formula, case, theory, remark, energy relative to the bulk monoclinic (P21/c) phase and free H2O at 0 K [meV per cation], energy of the crystal that it was cut from relative to the bulk monoclinic (P21/c) phase [meV per cation]
"slab model of the orthorhombic Pbcn Hf0.5Zr0.5O2 (101) surface (free-standing, 8 cation layers)", "Miller indices referred to a 4.9 × 5.7 × 5.2 Å cell, alternating Hf and Zr planes, 3 H2O adsorbed per 41 Å² cell on each surface", r2SCAN+rVV10, not checked against measurements, 113.0, 131.9